First-principles data

1. L12 NbRu3 in Pm-3m, cubic, -1.6% biaxial strain in the (001) plane: r2SCAN lowest zone-center optical phonon frequency (negative if imaginary) 138.6 1/cm
2. InGaTe2, two-dimensional (2D) nanosheet: LDA lowest zone-center optical phonon frequency (negative if imaginary) 37.84 1/cm
3. tetragonal SrTiO3, -1% biaxial strain in the (001) plane: MACE-MPA-0+D3(BJ) (machine-learned potential) lowest zone-center optical phonon frequency (negative if imaginary) -106.1 1/cm
4. hexagonal NbTaC2 in P-6m2, hexagonal: PET-OMat-S (machine-learned potential) lowest zone-center optical phonon frequency (negative if imaginary) 183.5 1/cm
5. hexagonal WMoS2Te2 in P-6m2, hexagonal, +1% uniaxial strain along [0001]: PET-OMAD-S+D3(BJ) (machine-learned potential) lowest zone-center optical phonon frequency (negative if imaginary) 34.00 1/cm
6. PbSc2ZrO6 in P4/mmm: PBEsol lowest zone-center optical phonon frequency (negative if imaginary) -292.4 1/cm
7. monoclinic In2Al8P5Sb5 in Cm, monoclinic: PET-OMAD-S (machine-learned potential) lowest zone-center optical phonon frequency (negative if imaginary) 35.31 1/cm
8. trigonal SnSiSe4 in P-3m1, trigonal: MACE-MPA-0 (machine-learned potential) lowest zone-center optical phonon frequency (negative if imaginary) -38.65 1/cm
9. tetragonal Rb5Cl4I in P4/mmm, tetragonal, at 1.5 GPa: MACE-MPA-0 (machine-learned potential) lowest zone-center optical phonon frequency (negative if imaginary) -56.22 1/cm
10. tetragonal TiTaRu2 in P4/mmm, tetragonal: PBEsol lowest zone-center optical phonon frequency (negative if imaginary) 130.4 1/cm
11. hexagonal LaH2F in P6/mmm, hexagonal, +1.6% uniaxial strain along [11-20], other dimensions held: PBEsol lowest zone-center optical phonon frequency (negative if imaginary) 52.08 1/cm
12. cubic NaSn3 in Pm-3m, cubic, +2.4% uniaxial strain along [001]: PBEsol lowest zone-center optical phonon frequency (negative if imaginary) 27.41 1/cm